Calculated properties

Calculations on Hf3Ge (P42/n) with DFT-r2SCAN yield a density of states at the Fermi level with spin-orbit coupling of 0.77 per eV per atom. With DFT-r2SCAN, we obtain for HfIrZn (Cmcm) an interband imaginary permittivity ε″ at 3 eV of 11 and an interband imaginary permittivity ε″ at 5 eV of 12. Calculations on AmTa2O7 (C2/m) with DFT-r2SCAN yield a VB effective density of states at room temperature of 2.7e+20 cm^-3, a splitting between the top valence band and the next same-spin band of 0.08 eV and an energy distance to the opposite-spin VBM of 0.52 eV. Calculations on Ni3Al (Pmmn) with DFT-r2SCAN yield an EFG tensor eigenvalue Vzz for Al of -0.21 ×10²¹ V/m², an Al quadrupolar asymmetry parameter ηQ of 0.41, a magnitude of the Al quadrupole coupling constant of 0.739 MHz and a max. NQR freq. (Al) of 0.215 MHz. Calculations on Tl2MnCrS4 (Fddd) with r2SCAN+rVV10 yield a net magnetic moment μ of 0.00 μB/atom. With DFT-r2SCAN, we obtain for YIrPtSi2 (P4/nmm) a ⟨ε2^inter⟩ (800–2500 nm) of 25. With DFT-r2SCAN, we obtain for rock-salt TmS an interband imaginary permittivity ε″ at 0.5 eV of 5.8, an interband imaginary permittivity ε″ at 0.75 eV of 2.5, an interband imaginary permittivity ε″ at 1 eV of 1.7, an interband imaginary permittivity ε″ at 1.25 eV of 1.6, an interband imaginary permittivity ε″ at 1.5 eV of 1.4 and an interband imaginary permittivity ε″ at 2 eV of 1.2. Calculations on C3H6AgClN4 (Pnma) with r2SCAN + spin-orbit coupling yield an energy separation of the spin-split valence bands of 0.00 meV, a spin-splitting parameter α of the valence band of 0.00 eV Å, a CB spin splitting of 0.00 meV and a k-linear conduction-band spin-splitting coefficient of 0.00 eV Å.